{"compound": "SbAs", "space_group": "R-3m", "system": "start: HSE06", "method": "G0W0@HSE06 with spin-orbit coupling", "classification margin from one-shot GW [eV]": 0.80, "signed inversion gap at the G0W0 level (negative when bands are inverted) [eV]": -0.80, "lasting inversion energy E_inv at the G_0W_0 level [eV]": -0.80}